a rutile-type TiO₂–SnO₂ superlattice with (100) interfaces (3 + 3 cation layers per period, relaxed at zero stress, P2) was studied in r2SCAN+rVV10 (remark: not checked against measurements), where its effective number of neighbours coordinating tin equals 6, its maximum tin offset with respect to its site in the ideal structure equals 0.11 Å and its maximum oxygen offset with respect to its site in the ideal structure equals 0.15 Å.